SevenNet-l3i5 (machine-learned potential) run on Y4ScAu5 (P4/mmm), (110) surface plane, 9.9 Å thin film finished: surface formation energy = 0.67 J m-2
r2SCAN run on chalcopyrite ZnSnN2 (I-42d), (110) surface, 10.0 Å film finished: calculated bandgap energy = 0.61 eV
PET-OMat-S (machine-learned potential) run on HfZrTi2C2N2 (C2/m) finished: polycrystalline shear modulus in the Voigt-Reuss-Hill approximation = 160.6 GPa, E_VRH = 394.5 GPa, Γ-point frequency of the computational cell's topmost phonon branch = 684.1 cm⁻¹, alloy formation enthalpy from the R-3m parent compounds HfTi3C2N2 and HfZr3C2N2 = 35.38 meV/atom, Hill-averaged Poisson ratio = 0.228, longitudinal wave speed c_L in a polycrystal = 7.677 km/s
HISS run on YHf2Rh3 (P4/mmm), (101) surface plane, 9.2 Å thin film finished: work function φ = 3.42 eV
HSE06 run on Hf3TiPd2 (P4mm) finished: calculated bandgap energy = 0.00 eV
r2SCAN+SOC run on HfZr2TiN4 (P4mm), (110) surface plane, 4.5 Å thin film (remark: doubtful: it includes the strain energy of another functional's geometry) finished: surface formation energy = 1.55 J m-2
vdW-DF run on In2GaN3 (P-3m1), (10-10) surface, 8.3 Å film finished: work function φ = 4.91 eV
r2SCAN run on W3Mo (P4/nmm), (100) surface plane, 6.3 Å thin film finished: work function φ = 4.00 eV
PBEsol run on Ta4W2Mo3 (P-3m1), (10-10) surface plane, 11.7 Å thin film finished: mean density of states in a window of roughly ±0.2 eV centred on E_F = 0.799 states/eV per atom
r2SCAN+SOC run on Ti6PdSb (Pm-3) finished: mean density of states in a window of roughly ±0.4 eV centred on E_F = 1.062 states/eV per atom
r2SCAN run on TaV4Mo5 (P4/mmm) finished: mean density of states in a window of roughly ±0.2 eV centred on E_F = 0.762 states/eV per atom
r2SCAN run on In2GeSTe2 (P3m1) finished: lattice parameter along the a axis = 4.160 Å, cell length c = 10.93 Å
r2SCAN+D3(BJ) run on CaScAsO (Pmma), point defect As_Ca^{×}, 32-atom host supercell, chemical potentials taken from the elemental phases finished: defect formation enthalpy ΔH_f = 5.46 eV
HSE06 run on WMoS3Se, vanadium substitutional on tungsten in a sheet, 1 of 6 replaced (remark: doubtful) finished: work function φ = 6.33 eV
PBEsol run on MnFe3PtNi3 (Imm2) finished: volume = 11.5 A^3/atom
HSE06 run on LiH2SeI (Pmma), point defect H_i^{×}, 40-atom host supercell, chemical potentials taken from the elemental phases (remark: doubtful: it includes the strain energy of another functional's geometry) finished: defect formation enthalpy ΔH_f = 1.28 eV
PBEsol run on HfTi5C3 (C2/m), point defect Zr_Hf, 1 of 4 replaced finished: ΔE_sub = 0.16 eV
r2SCAN run on AlBiTaNbO8 (P2) finished: CBM effective mass = 1.63 mₑ
r2SCAN run on CoAu2Zn5, thin (100)-oriented layer, about 8 Å thick, orientation given in the ordered crystal's axes, with silver in place of the outermost gold (remark: doubtful: the cell isn't fully relaxed) finished: work function φ = 4.32 eV
r2SCAN+rVV10 run on Sn2SbSe4 (Fdd2), (100) surface plane, 6.9 Å thin film (remark: doubtful: it includes the strain energy of another functional's geometry) finished: surface formation energy = 0.38 J m-2
SevenNet-l3i5 (machine-learned potential) run on RbK2SnSb3 (Cm) finished: B_0 = 12 GPa
LDA run on RuI3 (P6_3/mcm), point defect I_i^{×}, supercell size: 24 atoms (remark: doubtful: the cells may differ in a second way, such as a distortion that only some of them made, so their differences needn't come from the stated change) finished: mean density of states in a window of roughly ±0.4 eV centred on E_F = 0.608 states/eV per atom
PBEsol run on TaWSi, thin (010)-oriented layer, approximately 9 Å in thickness, {100}-oriented in the parent tetragonal frame, molybdenum in place of the outermost tantalum finished: average nearest-neighbour interatomic distance = 2.510 Å, height difference Δz between the highest and lowest atoms = 7.390 Å, substituent–host nearest-neighbor distance in the film = 2.446 Å
PBEsol run on Zn2CdS3 (Cmc2_1), (110) surface plane, 11.7 Å thin film finished: electron affinity (EA) = 3.93 eV
r2SCAN+rVV10 run on MoNiCu2 (P4mm), (110) surface, 9.1 Å film finished: mean density of states in a window of roughly ±0.2 eV centred on E_F = 0.759 states/eV per atom
MS1 run on Ti2Sn (P6_3/mmc), point defect Lu_Ti (11-fold site), 1 of 24 replaced (remark: doubtful: it includes the strain energy of another functional's geometry) finished: ΔE_sub = 0.52 eV
PET-OMat-S (machine-learned potential) run on HfZr3CN3 (P4mm) finished: polycrystalline shear modulus in the Voigt-Reuss-Hill approximation = 146.7 GPa, E_VRH = 364.0 GPa, elastic tensor component C11 = 424.1 GPa, elastic tensor component C12 = 173.2 GPa, elastic tensor component C13 = 107.0 GPa, elastic tensor component C33 = 480.4 GPa
HSE06 run on scheelite LuNbO4, (001) surface plane, 10.7 Å thin film finished: calculated min. direct gap = 5.342 eV
PBEsol+D3 run on K2PbSeTe (P2_1/m), (010) surface plane, 11.3 Å thin film finished: electron affinity (EA) = 2.58 eV
HSE06 run on SnGe3 (Cm), B substituting for Ge (site 10 of 12), 1 in 36 finished: mean density of states in a window of roughly ±0.4 eV centred on E_F = 0.087 states/eV per atom
Stillinger-Weber (force field) run on Zn2CdHgTeSe3 (Cm) finished: B_0 = 60 GPa
HSE12s run on RuNiSi (Pnma), (001) surface plane, 10.4 Å thin film finished: calculated bandgap energy = 0.00 eV